DFT results

r2SCAN meta-GGA gives solute Be atoms in Mo₃Si in Pm3̄n (chemical potentials bounded by the elemental phases or spontaneous vacancy formation, competing compounds not considered) (remark: not checked against measurements) an activation energy for interstitial diffusion at equilibrium under Mo-rich conditions, referenced to the most stable site of 5.06 eV and an activation energy for interstitial diffusion at equilibrium under Si-rich conditions, referenced to the most stable site of 3.74 eV.